crystal	system	theory	remark	¹⁷O quadrupole coupling constant (C_Q) [MHz]
InGaZnO₄ (amorphous, quench rate = 270 K/ps)	O atom (bonded to 2 In and 1 Ga; 3.92 Å from the defect) at an O vacancy holding one H (charge +1; as H on metal; the missing O was bonded to 2 In, 1 Ga and 1 Zn; nearest metals In at 2.0 Å, Zn at 2.2 Å, In at 2.8 Å, Ga at 3.3 Å and Ga at 3.5 Å)	HSE06 on r2SCAN geometries	such values missed their lab check; a learned potential made the glass; includes a lasting rearrangement of the glass	4.50